DFT results

Task: estimate the PBEsol+D3(BJ) result for the (100) face of Pb2AgClBr4 (space group C2/m) (film thickness 5.9 Å) (remark: doubtful: it includes the strain energy of another functional's geometry).
Answer: surface energy γ 0.50 J m⁻²

Q: What does optB88-vdW give for the (10-10) face of In3PdRu2Sc3 (space group P-62m) (film thickness 13.2 Å) (remark: doubtful: it includes the strain energy of another functional's geometry)?
A: The surface energy γ is 1.36 J m⁻².

Task: estimate the r2SCAN+SOC result for the (100) face of MoB (space group I4_1/amd) (film thickness 6.2 Å) (remark: doubtful: it includes the strain energy of another functional's geometry).
Answer: surface energy γ 3.79 J m⁻²

Task: estimate the PBEsol result for the (100) face of FeCuSr2O3S (space group P4/nmm) (film thickness 5.8 Å).
Answer: surface energy γ 0.91 J m⁻²

Q: What does HSE06 give for the (11-20) face of InTi4SbN2 (space group P-6m2) (film thickness 4.7 Å) (remark: doubtful: it includes the strain energy of another functional's geometry)?
A: The surface energy γ is 1.53 J m⁻².

Task: estimate the PBEsol result for the (110) face of AgNiTi (space group I4mm) (film thickness 6.7 Å).
Answer: surface energy γ 1.80 J m⁻²

Task: estimate the MACE-MPA-0 (machine-learned potential) result for the (100) face of theta-Al2O3 (film thickness 17.2 Å).
Answer: surface energy γ 0.63 J m⁻²
When Al2O3 (phase not stated) is measured, the mean surface energy is 0.905 J/m² (polycrystal).

Task: estimate the EAM (force field) result for the (110) face of PdCoZr4 (space group P4/mcc) (film thickness 9.1 Å).
Answer: surface energy γ 1.41 J m⁻²